DFT results

vdW-DF-C09 gives TaNiAl2 (110) (space group No. 123) (10.0 Å thick film) a density of states within about 0.2 eV of the Fermi level of 0.475 states/eV per atom.
optPBE-vdW gives Ta2Co2AlSb (110) (space group No. 122) (10.2 Å thick film) (remark: doubtful: it includes the strain energy of another functional's geometry) a surface energy of 2.35 J/m2.
DFT-HSE06 predicts that V3PO7 (11-20) (space group No. 160) (8.0 Å thick film) has a surface energy of 1.52 J/m2.
DFT-PBEsol predicts that a (110) film of Ti4AlSb (about 10 Å thick (on the ordered crystal's own axes), with Sc for the outermost Ti) has a work function of 2.88 eV.